DFT results

compound & space group & method & result \\
\hline
Ca$_{4}$Te$_{2}$SeS & P2/m & r²SCAN+rVV10 & V$_{zz}$(Se) -3.29 ×10²¹ V/m²; asymmetry parameter of the electric field gradient at Se 0.36; V$_{zz}$(S) -1.35 ×10²¹ V/m²; asymmetry parameter of the electric field gradient at S 0.39; magnitude of the S quadrupole coupling constant 2.26 MHz; highest pure quadrupole resonance frequency of sulfur 1.16 MHz \\
YRh$_{3}$Si$_{7}$ & R-3c & r²SCAN & V$_{zz}$(Y) 2.99 ×10²¹ V/m²; asymmetry parameter of the electric field gradient at Y 0.00; V$_{zz}$(Rh) -6.58 ×10²¹ V/m²; asymmetry parameter of the electric field gradient at Rh 0.42 \\
Ca$_{8}$InGa$_{2}$ & Immm & r²SCAN & V$_{zz}$(In) -2.19 ×10²¹ V/m²; asymmetry parameter of the electric field gradient at In 0.06; magnitude of the In quadrupole coupling constant 40.8 MHz; highest pure quadrupole resonance frequency of indium 6.80 MHz; V$_{zz}$(Ga) 3.48 ×10²¹ V/m²; asymmetry parameter of the electric field gradient at Ga 1 \\
BiCu$_{7}$O$_{12}$ & Im-3 & r²SCAN & V$_{zz}$(Bi) 0.00 ×10²¹ V/m²; V$_{zz}$(O) -13.0 ×10²¹ V/m²; asymmetry parameter of the electric field gradient at O 0.12; magnitude of the O quadrupole coupling constant 8.06 MHz; highest pure quadrupole resonance frequency of oxygen 2.41 MHz \\